## Sc3CoC4 (Immm)
DFT-r2SCAN results
average Bader volume per Sc atom: 9.5 Å^3
average Bader volume per Co atom: 12.0 Å^3
average Bader volume per C atom: 12.0 Å^3

## YB6 (Pm-3m)
DFT-r2SCAN results
average Bader volume per Y atom: 15.1 Å^3
average Bader volume per B atom: 8.9 Å^3

## Ba3Pb(SO4)4 (Pm)
DFT-r2SCAN results
average Bader volume per Ba atom: 23.2 Å^3
average Bader volume per Pb atom: 21.1 Å^3
average Bader volume per S atom: 3.4 Å^3
average Bader volume per O atom: 14.8 Å^3

## Ir3InB2 (Pmma)
DFT-r2SCAN results
average Bader volume per Ir atom: 16.4 Å^3
average Bader volume per In atom: 14.7 Å^3
average Bader volume per B atom: 6.4 Å^3